Calculated properties

Experimentally, CaTiO3 (orthorhombic perovskite, Pnma) has a band gap of 3.46 eV. We ran GW (G₀W₀@PBE) on cubic CaTiO3 (space group Pm-3m) and found that its theoretical band gap is 3.43 eV.
We ran DFT-LDA on the barium titanium tin oxide Ba2TiSnO6 (space group P4/mmm) and found that its theoretical band gap is 1.57 eV.
Experiment gives unstrained Cu2ZnSnSe4 (tetragonal, I-4) a band gap of 1.0 eV. When stannite CZTSe (-2.4% biaxial strain in the (110) plane) is calculated with r2SCAN meta-GGA, the theoretical band gap is 0.00 eV.
We ran r2SCAN meta-GGA on GaScN2 (space group P3m1) and found that its theoretical band gap is 2.55 eV.
When unstrained GaAs (cubic, F-43m) is measured, the band gap is 1.42 eV (direct). When cubic gallium arsenide (+2.25% shear strain between [110] and [001]) is calculated with GW (G₀W₀@PBE), the theoretical band gap is 1.09 eV.
We ran DFT (PBEsol) on SnGeSi4O12 (space group C2) and found that its theoretical band gap is 3.78 eV.
We ran DFT (PBE) on ZnIn2 (space group I4/mcm) (+2.4% uniaxial strain along [001], other dimensions held) and found that its theoretical band gap is 0.00 eV.
When BaSrNI (space group R3m) is calculated with DFT (PBEsol), the theoretical band gap is 1.49 eV.